Simulation summary

Formula & Space group & Theory & Electron-phonon coupling constant λ & Average distance an electron travels between collisions at 300 K [nm] \\
\hline
Sc3GaO & Pm-3m & DFT (r2SCAN) & 0.370 & 4.627 \\